{"formula": "hydroxylated monoclinic HfO2(-111), with 2.3 terminal OH, 2.3 bridging OH and 2.3 H2O per nm²", "case": "Ga atom (in C2H6Ga; bonded to 2 C, and to 2 O of the surface) of the adsorbed product of the step O-H* + GaMe3 → O-GaMe2* + CH4, coverage 0.76 per nm²", "xc": "PBEsol ΔSCF on r2SCAN+rVV10 geometries", "remark": "not checked against measurements; the product may have lower forms", "core-level Ga 2p3/2 binding-energy shift (relative to Ga bonded to 3 C in gaseous GaMe3) [eV]": -1.39}
{"formula": "bare GaN(10-10)", "case": "surface Ga atom (bonded to H and 3 N; 0.1 Å above the adsorbate-free surface's top heavy atom) beside reacted SiH3(NiPr2) (split into C6H16NSi (on Ga and N) and H (on Ga)), coverage 1.01 per nm²", "xc": "r2SCAN ΔSCF on r2SCAN+rVV10 geometries", "remark": "its lab check passed, but had no case like this; other products may be lower", "core-level Ga 2p3/2 binding-energy shift (relative to the substrate's own line) [eV]": 0.48, "initial-state part of the Ga 2p3/2 shift (relative to the substrate's own line) [eV]": 0.36, "final-state (screening) part of the Ga 2p3/2 shift (relative to the substrate's own line) [eV]": 0.12}
{"formula": "amorphous InGaZnO4 with 6.9 OH per nm²", "case": "surface Ga atom (bonded to 4 O, and to F of the adsorbate; 1.1 Å below the adsorbate-free surface's top heavy atom) beside the adsorbed product of the step O-H* + O-MoF5* → (O)2MoF4* + HF (earlier: MoF6 binds at O-H and loses F as HF), coverage 0.86 per nm²", "xc": "PBEsol ΔSCF on r2SCAN+rVV10 geometries", "remark": "its lab check passed, but had no case like this; one small patch, and a learned potential made the glass; the surface is metastable, as it has a lower form; the product may have lower forms", "core-level Ga 2p3/2 binding-energy shift (relative to the substrate's own line) [eV]": 0.80}